Simulation summary

MoP (P6̄m2), freestanding 0.84-nm-thick (101̄0)-oriented thin film, 6 atomic layers, unlike faces with the top one P-terminated, with 9.7 O atoms/nm² adsorbed in an ordered layer on the top face by RPBE on rescaled r2SCAN geometries (remark: not checked against measurements) => [E(slab + n O) − E(slab) − (n/2) E(O₂)]/n without ZPE -1.72 eV